formula	functional	remark	result
CHCHC_ads → CCHC_ads + H_ads on aluminum-terminated Al3Ta(110)	harmonic transition-state theory on RPBE//rev-vdW-DF2	a much lower path may exist	log10 of the forward rate constant in s⁻¹ (200 °C) -2.0; log10 of the forward rate constant in s⁻¹ (300 °C) 0.7; log10 of the forward rate constant in s⁻¹ (400 °C) 2.5; log10 of the backward rate constant in s⁻¹ (300 °C, per site at unit coverages) 6.6
elementary step CH3CH* + * → CH3* + CH* on W(110)	harmonic transition-state theory on r²SCAN+rVV10//rev-vdW-DF2	the same calculation in rev-vdW-DF2 missed its lab check on barriers	log10 of the forward rate constant in s⁻¹ (200 °C) 4.0; log10 of the forward rate constant in s⁻¹ (300 °C) 5.7; log10 of the forward rate constant in s⁻¹ (400 °C) 6.9; log10 of the backward rate constant in s⁻¹ (300 °C, per site at unit coverages) -6.0
Al(CH3)2Cl* dissociation into Al(CH3)Cl* and CH3* on the Al-terminated θ-CuAl2(001) surface	harmonic transition-state theory on RPBE//rev-vdW-DF2	-	log10 of the forward rate constant in s⁻¹ (200 °C) 7.2; log10 of the forward rate constant in s⁻¹ (300 °C) 8.0; log10 of the forward rate constant in s⁻¹ (400 °C) 8.5; log10 of the backward rate constant in s⁻¹ (300 °C, per site at unit coverages) 5.9; log10 of the reaction probability per collision from the gas (300 °C) -4.7
Al(CH2CHCH2)(N(CH3)2)* → Al(CH2CHCH2)* + N(CH3)2* on Al/Ir-terminated IrAl(110)	harmonic transition-state theory on optB88-vdW//rev-vdW-DF2	the same calculation in rev-vdW-DF2 missed its lab check on barriers	log10 of the forward rate constant in s⁻¹ (200 °C) 3.1; log10 of the forward rate constant in s⁻¹ (300 °C) 5.1; log10 of the forward rate constant in s⁻¹ (400 °C) 6.4; log10 of the backward rate constant in s⁻¹ (300 °C, per site at unit coverages) 12.0